Simulation summary

Compound & Symmetry & Case & Functional & Remark & Surface energy γ [J m⁻²] \\
\hline
Zr2Au3 & P4/nmm & (110) surface & DFT (PBEsol) & - & 1.45 \\
Na$_{2}$SiO$_{3}$(100) slab & Cmc2$_{1}$, no. 36 & - & r2SCAN meta-GGA & - & 0.48 \\
spinel Ni$_{2}$GeO$_{4}$(111) slab & - & - & r2SCAN meta-GGA & - & 1.92 \\
SnGa$_{4}$Sb$_{2}$Te(110) slab & I$\bar{4}$, no. 82 & - & r2SCAN+rVV10 & - & 0.69 \\
V$_{3}$ScO$_{9}$(111) slab & C2/c, no. 15 & - & r2SCAN meta-GGA & may be polar & 0.72 \\
Sn$_{8}$HfPb$_{7}$Te$_{16}$(111) slab & P1, no. 1 & - & r2SCAN meta-GGA & - & 0.18 \\
NaGeSbO$_{5}$(10$\bar{1}$) slab & C2/c, no. 15 & - & r2SCAN+rVV10 & - & 1.50 \\
SnLa$_{2}$Te(101) slab & I4$_{1}$/amd, no. 141 & - & r2SCAN+rVV10 & - & 0.85 \\
ZnCu$_{2}$GeTe$_{2}$S$_{2}$(230) slab & Pmn2$_{1}$, no. 31 & - & r2SCAN meta-GGA & perhaps lowered by a distortion & 0.28 \\
InY$_{3}$C(110) slab & Pm$\bar{3}$m, no. 221 & - & r2SCAN+rVV10 & - & 1.56 \\
Sc2Ni3P4 & P-4m2 & (103) surface, no spin & r2SCAN meta-GGA & - & 1.19 \\
In$_{4}$GeSe$_{4}$(201) slab & Pa$\bar{3}$, no. 205 & - & r2SCAN+rVV10 & - & 0.69 \\
GeAs$_{4}$S$_{8}$(110) slab & F$\bar{4}$3m, no. 216 & - & r2SCAN+rVV10 & - & 0.26 \\
As$_{2}$TeS$_{6}$(71$\bar{2}$) slab & C2/m, no. 12 & - & r2SCAN+D4 & perhaps lowered by a distortion & 0.19 \\
HgLa$_{3}$O(110) slab & Imma, no. 74 & - & r2SCAN+rVV10 & - & 1.09 \\
InCdAgPo$_{3}$(11$\bar{2}$) slab & Cm, no. 8 & - & r2SCAN meta-GGA & perhaps lowered by a distortion & 0.26 \\